Calculated properties

At the r²SCAN+rVV10 level, LaYGeSe (R3m) shows a principal EFG component V_zz at the La site of 0.85 ×10²¹ V/m², an electric field gradient asymmetry η at the lanthanum nucleus of 0.00, a magnitude of the La quadrupole coupling constant of 4.23 MHz, a highest nuclear quadrupole resonance frequency of lanthanum of 0.906 MHz, a principal EFG component V_zz at the Y site of 0.37 ×10²¹ V/m² and an electric field gradient asymmetry η at the yttrium nucleus of 0.00.
At the r²SCAN+U+rVV10 shifted to the HSE06 gap level, K2TlCrCl8 (P2/m, #10) shows an absorption threshold for vertical transitions at α = 1 μm⁻¹ of 3.00 eV, a calculated E_onset − E_g of 0.44 eV, an absorption threshold for vertical transitions at α = 10 μm⁻¹ of 3.89 eV, an α at 589 nm (direct transitions only) of 0.00 per μm and a limiting efficiency of a 0.5-micrometre-thick solar cell based on the direct absorption spectrum of 4.0 %.
According to r²SCAN, SrPtSn4 (Cmcm, #63) has a plasma frequency ω_p of 4.35 eV, a Fermi velocity v_F (rms) of 6.31 ×10⁵ m/s, a ρ_0λ product of 18.0 ×10⁻¹⁶ Ω m², a lowest Drude plasma frequency of 3.93 eV, a plasma frequency along the direction where it is highest of 4.64 eV and a ρλ product along the best axis of 15.6 ×10⁻¹⁶ Ω m².
At the r²SCAN+rVV10 level, C7H4OCl2 (P21, #4) shows a hole effective mass along the a axis of 1.4 mₑ, a hole mass along the b-axis of 5.6 mₑ and a hole effective mass perpendicular to the ab plane of 30 mₑ.
According to r²SCAN, TiFeNi6 (P4/mmm, #123) has a volume per atom of 11.1 Å³ per atom.
At the r²SCAN+rVV10 level, C8H7F3O6PbS (P-1, #2) shows a principal EFG component V_zz at the Pb site of -35.8 ×10²¹ V/m², an electric field gradient asymmetry η at the lead nucleus of 0.28, a principal EFG component V_zz at the S site of 1.34 ×10²¹ V/m², an electric field gradient asymmetry η at the sulfur nucleus of 0.98, a magnitude of the S quadrupole coupling constant of 2.25 MHz and a highest nuclear quadrupole resonance frequency of sulfur of 1.29 MHz.
According to r²SCAN, DyMg2Cu9 (P63/mmc) (remark: metallic, and in good metals electrons carry most of the heat) has a B/G of 2.40, a longitudinal wave velocity of 4.81 km s⁻¹, a transverse sound velocity of 2.49 km s⁻¹, a Debye velocity of 2.79 km s⁻¹, a θ_Debye of 343 K and a κ_min of 0.93 W/m-K.
According to r²SCAN+rVV10, C6H4O4N2·2H2O (P-1, #2) has an effective hole mass 4° away from the [111] direction of 3.5 mₑ, an effective hole mass 13° away from the [01−1] direction of 8.2 mₑ and a m*_h (∥ [1−10]) of 49 mₑ.
At the r²SCAN level, KIn2F8 (C2/m, #12) shows an electron effective mass for density of states calculations of 3.2 mₑ, an effective density of states in the conduction band at room temperature of 1.4e+20 cm⁻³, a separation between E_c↑ and E_c↓ of 3.73 eV, a hole effective mass m_h* of 5.8 mₑ, a hole DOS effective mass of 12 mₑ and a 300 K effective density of valence-band states N_V of 1.1e+21 cm⁻³.
According to r²SCAN, LiSr2IO6 (Fm-3m) has an E_hull of 0.0 meV per atom, a cohesive energy of 4.37 eV per atom, a density of 5.45 g/cm³ and a ΔH_f (incl. SOC) of -2.015 eV per atom.
At the r²SCAN level, Ti2FeAl2 (I41/amd, #141) shows a 3d-projected electron count per Ti site in the occupied bands of 2.9, an E_F-referenced center of mass of the occupied Ti 3d partial DOS of -1.64 eV, a 3d-projected electron count per Fe site in the occupied bands of 7.0, an E_F-referenced center of mass of the occupied Fe 3d partial DOS of -1.65 eV, a 3p-projected electron count per Al site in the occupied bands of 2.5 and an E_F-referenced center of mass of the occupied Al 3p partial DOS of -2.63 eV.
According to HSE06, Ba2PbAs2O6 (R-3m, #166) has a calculated direct gap E_g^dir of 4.00 eV, a calculated band gap with SOC of 3.48 eV and a calculated min. direct gap (incl. SOC) of 3.83 eV.
According to r²SCAN+rVV10, MnHfSe3 (Ama2) has a volume per atom of 23.9 Å³ per atom.
According to r²SCAN+rVV10 shifted to the HSE06 gap, C8H8Br2 (P21/c, #14) has a refractive index in the long-wavelength limit of 1.87, a high-frequency dielectric constant of 3.50, a 589 nm refractive index of 1.93, a long-wavelength refractive-index anisotropy of 0.302, a birefringence value (Δn) at λ = 589 nm of 0.365 and a V-number of 18.
According to HSE06, Rb3Tl2PuO6 (C2/m, #12) has a calculated direct gap E_g^dir of 2.92 eV.
At the r²SCAN level, V6Sn2C (P-62m, #189) shows a maximum spin moment within an atomic sphere of 1.10 μB.